First-principles data

| Formula | Symmetry | Case | Functional | Result |
|---|---|---|---|---|
| MgS2TeZn2 | Imm2, orthorhombic | -2.4% uniaxial strain parallel to [100] | r²SCAN | lattice constant a 3.936 Å; lattice constant b 4.081 Å; lattice constant c 17.37 Å; density 4.127 g/cm³; mean distance to the nearest neighbour 2.418 Å; shortest distance from S to its first shell of neighbours 2.365 Å |
| Ag2GeHgTe4 | I-42m, tetragonal | +0.5% biaxial strain parallel to (100) | PET-OMat-S+D3(BJ) (machine-learned potential) | volume 32 Å³ per atom |
| fluorite CaF2 | - | +1% biaxial strain parallel to (110) | r²SCAN | energy relative to the unstrained cell 1.264 meV/atom; mean in-plane stress, positive in tension 1.488 GPa |
| O6PbSrW | P312, trigonal | - | HSE | calculated band gap 2.8 eV |